First-principles data

- trigonal AlGa$_3$N$_2$As$_2$ [P3m1, no. 156]: PBEsol+D3(BJ) DOS near E$_F$ (about ±0.4 eV) 0.128 states/eV per atom
- trigonal iron cobalt germanide (Fe$_2$Co$_3$Ge) [P-3m1, no. 164], (10-10)-oriented surface, film thickness 13.8 Å: PBEsol+DMFT maximum dynamically screened moment of a d shell in the paramagnetic state 2.648 μB, largest unscreened (instantaneous) d-shell local moment 2.810 μB
- tetragonal Nb$_4$Ta$_3$CN$_6$ [I4mm, no. 107], antimony substituting for niobium (site 3 of 4), Sb doping level: 25%: MS-PBEl DOS near E$_F$ (about ±0.4 eV) 0.438 states/eV per atom
- RhBaTeO$_6$, film with its surfaces parallel to the (11-20) planes, film thickness ~8 Å, plane indexed on the ordered lattice, Se replacing the outermost O atoms: PBEsol+DMFT calculated E$_{gap}$ 0.00 eV
- TaMo2N3 [P-31m]: r²SCAN atomic volume 10.2 Å^3/atom
- Si2GeSn [I212121], neutral Sn-on-Si antisite (next to 2 Ge and 2 Si), 32-atom cell, from the pure elements: r²SCAN defect formation enthalpy ΔH$_f$ 0.11 eV
- orthorhombic Mg$_2$In$_5$Bi intermetallic [Pbam, no. 55], (100)-oriented surface, film thickness 16.9 Å: HSE06 (remark: doubtful: it includes the strain energy of another functional's geometry) surface energy γ 0.37 J m-2
- monoclinic magnesium lead selenide (Mg$_3$Pb$_4$Se$_7$) [C2/m, no. 12], (110)-oriented surface, film thickness 8.0 Å: HSE06 calculated E$_{gap}$ 2.51 eV
- MoNi8 [I4/mmm]: PBEsol E$_f$ -0.06 eV/atom
- orthorhombic strontium oxide (SrO$_2$) [Immm, no. 71]: PBEsol+D3(BJ) calculated minimum direct band gap 2.309 eV
- orthorhombic copper zinc oxide (Cu$_2$ZnO$_3$) [Pmmn, no. 59], (100)-oriented surface, film thickness 7.8 Å: WC ionization potential 4.85 eV
- monoclinic Ni$_2$Co$_2$GeSi$_3$ [Pm, no. 6], platinum substituting for cobalt (10-fold site), 1/8 substitution: HSE06 DOS near E$_F$ (about ±0.4 eV) 0.177 states/eV per atom
- cubic Hf$_2$FeCu intermetallic [Fm-3m, no. 225], neutral antisite copper on the hafnium sublattice, relative to the pure elements, supercell of 32 atoms: PET-OMat-S (machine-learned potential) defect formation enthalpy ΔH$_f$ 0.95 eV
- Ti2Pt9Zn [P4/mmm]: r2SCAN+D3(BJ)-ATM DOS near E$_F$ (about ±0.4 eV) 0.493 states/eV per atom
- orthorhombic Ti$_5$Pd$_6$Al intermetallic [Immm, no. 71]: PET-OMat-S (machine-learned potential) bulk modulus B 145 GPa
- hcp Ru [P63/mmc]: r²SCAN calculated E$_{gap}$ 0.00 eV; vs measured: band gap 0 eV (hexagonal, a metal, no gap)
- monoclinic Zn$_4$CdSe$_2$Te$_3$ [Cm, no. 8]: r2SCAN+D3(BJ)-ATM+SOC (remark: doubtful: it includes the strain energy of another functional's geometry) E$_f$ -0.63 eV/atom
- delta′-NbN [P63/mmc]: LDA DOS near E$_F$ (about ±0.4 eV) 0.221 states/eV per atom
- Y6Sn3N2 [I4/mmm]: r²SCAN theoretical density 5.570 g/cm3, average nearest-neighbor distance ⟨d$_{NN}$⟩ 2.559 Å, lattice parameter a 4.694 Å, unit cell dimension c 24.83 Å, average Y nearest-neighbor distance 2.342 Å
- hexagonal nickel silicide (Ni$_2$Si$_3$) [P6$_3$/mmc, no. 194], neutral missing silicon atom (6-fold site), 40 atoms per supercell: rMS-RPBEl DOS near E$_F$ (about ±0.4 eV) 0.332 states/eV per atom
- orthorhombic La$_5$Ru$_2$Au intermetallic [Fmmm, no. 69], nickel substituting for ruthenium, 1/8 substitution: OFR2 DOS near E$_F$ (about ±0.4 eV) 0.988 states/eV per atom
- NiAs-type CuSn, gallium substituting for copper, 1/16 substitution: SOGGA (remark: doubtful: it includes the strain energy of another functional's geometry) ΔE$_{sub}$ 0.25 eV
- hexagonal Sc$_4$GeN$_3$ [P6$_3$/mmc, no. 194]: HSE06 DOS near E$_F$ (about ±0.4 eV) 0.142 states/eV per atom, G$_H$ 120.7 GPa, polycrystalline Young's modulus (Hill) 290.4 GPa, single-crystal elastic constant C11 331.5 GPa, single-crystal elastic constant C12 90.38 GPa, single-crystal elastic constant C13 74.28 GPa
- monoclinic TaNb$_2$MoCo$_8$ intermetallic [Cm, no. 8], neutral missing cobalt atom (site 1 of 4), relative to the pure elements, supercell of 36 atoms: HSE06 (remark: doubtful: it includes the strain energy of another functional's geometry) defect formation enthalpy ΔH$_f$ 1.40 eV